Simulation summary

Crystal, Symmetry, Case, Functional, Remark, Result
ordered GeI0.5Cl3.5, "R3, no. 146", -, HSE, -, computed band gap 3.86 eV
Cu2Te, Fm-3m, -, HSE, -, volume 19.7 Å³ per atom
CaZnPCl, "P63mc, no. 186", -, r²SCAN+rVV10, without LO-TO splitting, highest zone-center phonon frequency 316 cm⁻¹
Lu8Os3O12F24, "P-4m2, no. 115", -, "r²SCAN, of the electrons alone, at long wavelengths", -, refractive index 1.505; birefringence 0.005
LiSc2Cd4Al, "P4/mmm, no. 123", -, "phonons alone in r²SCAN, at 300 K", -, mean free path of electrons at 300 K in r2SCAN 10.4 nm
TiSiS, P4/nmm, -, "phonons alone in r²SCAN, at 300 K", -, mean free path of electrons at 300 K in r2SCAN 14.1 nm
cadmium chloride, "R-3m, no. 166", -, r²SCAN+D4, -, static dielectric constant 6.4
PTeCl9, Ima2, -, r²SCAN+D4, -, formation energy -0.83 eV per atom
Li2MgSnTe4, "Pc, no. 7", -, r²SCAN+rVV10, -, net magnetic moment 0.00 μB per atom
Cs2LiAlAs2, "Ibam, no. 72", start: r²SCAN, GW (G0W0@r²SCAN), -, computed band gap 2.59 eV
GeIr2Se2S, P21, -, r²SCAN+rVV10, -, density 10.48 g/cm³; energy above competing phases 52 meV/atom; cohesive energy 5.08 eV/atom; states at Fermi level 0.06 per eV per atom
CaMn2Sb2, P-3m1, -, HSE, -, computed band gap 0.90 eV